Within HSE06 ΔSCF on r2SCAN+rVV10 geometries, a surface Ge atom (bonded to H and 3 Si; 2.0 Å below the adsorbate-free surface's top heavy atom) beside reacted trisilylamine (split into ClH8NSi3 (with Cl from the slab, with no bond to the surface) and H (on Ge)) on Si0.5Ge0.5(100)-(2×1) with the dangling bond of every dimer atom saturated by one Cl (adsorbed at a surface density of 0.82 × 10¹⁴ per cm²) (remark: its lab check passed, but had no case like this; one random arrangement of the alloy; a 3p hole stands in for the 3d one; other products may be lower) is found to have a Ge 3d5/2 core ionization energy (relative to the vacuum level of the surface with no adsorbate, calibrated using one experimental peak) of 35.23 eV and a Ge 3d5/2 binding energy shift relative to the substrate peak of 0.11 eV.